yttrium tungsten fluoride YWF6 [Fm-3m] / GGA-PBEsol / min. optical phonon freq. at Γ (imag. as negative) 58.99 cm-1
Al5InAs4Sb2 [P3m1] / r2SCAN meta-GGA / min. optical phonon freq. at Γ (imag. as negative) 30.23 cm-1 / isotropic average of the lattice thermal conductivity tensor at 300 K 16.01 W/mK / lattice contribution to the thermal conductivity normal to the c axis at 300 K 21.51 W/mK / isotropic average of the lattice thermal conductivity tensor at 300 K in the absence of isotopic disorder 16.07 W/mK